| Compound | Space group | Functional | Remark | Energy of mixing from GaAlO3 and GaInO3 in the R-3 structure [meV/atom] |
|---|---|---|---|---|
| InAl3Ga4O12 | R3 | DFT (r2SCAN) | doubtful: it includes the strain energy of another functional's geometry | 34.67 |
| Ga2AlInO6 | R3 | DFT (LDA) | doubtful: it includes the strain energy of another functional's geometry | 22.52 |